crystal  symmetry  case  functional  remark  IP [eV]
Hf2Pt3S7Se3  -  neutral Pt-on-Hf antisite (next to 1 S and 5 Se) in a sheet, 30-atom cell  r2SCAN  doubtful  5.88
LaTeO4F  C2/m  (110) surface, 11.8 Å film  r2SCAN  -  9.01
CaO3(1 0 0)  Aea2  film 11.3 angstroms in thickness  r²SCAN+D4  -  4.87
Si3Ge2Sn  I-4m2  (100) surface, 6.0 Å film, hydrogen-capped  PBEsol  -  4.42
RbSr2TaO5(0 1 0)  Immm  film 12.5 angstroms in thickness  HSE03+SOC  -  5.59
Na2HfI6  -  nanosheet  PBEsol  -  6.50
InAl2P3  Cc  (010) surface, 11.9 Å film  HSE06  -  5.99
BeZn2SSe2(1 0 0)  Imm2  film 7.6 angstroms in thickness  PBEsol  -  5.77
Hg2SiTe4  I-42m  (101) surface, 5.6 Å film  TM  -  5.32
SrO2(0 1 0)  C2/c  film 7.6 angstroms in thickness  r²SCAN+rVV10  -  3.93
ScAl5N6(10-10)  P31m  film 14.3 angstroms in thickness  LDA  -  6.15
SrCaNI  R-3m  (11-20) surface, 9.6 Å film  HISS  -  4.02
CaPtH4(1 0 0)  Immm  film 5.8 angstroms in thickness  PBEsol  -  4.92
KYTe2(10-10)  R-3m  film 5.1 angstroms in thickness  PBEsol  -  3.95
HgGeSe(1 0 0)  P21/m  film 7.9 angstroms in thickness  HSE06  -  4.78
CsCuF3(1 0 0)  P4/mbm  film 12.9 angstroms in thickness  HSE06  doubtful: this k-mesh is coarse for a metal  7.91
Al5P2As3(1 0 0)  C2  film 13.3 angstroms in thickness  BEEF-vdW  -  5.21
Mg5SSe4  Immm  (010) surface, 8.1 Å film  vdW-DF  -  5.18
YSc2N3  Cmcm  (100) surface, 11.4 Å film  r2SCAN  -  3.52
Ag2PdO2  C2/m  (110) surface, 8.5 Å film  r2SCAN  -  5.67
LuYO4(0 1 0)  Cm  film 5.4 angstroms in thickness  HSE06  -  4.69
Ca2CdAs2(1 1 0)  Cmc21  film 12.4 angstroms in thickness  r2SCAN  -  3.36
Pb5Se2Te3(1 0 0)  I4/mmm  film 4.5 angstroms in thickness  LDA  -  4.93
clinopyroxene NaFeGe2O6(0 0 1)  -  film 10.5 angstroms in thickness  MS1  not the ground state  6.46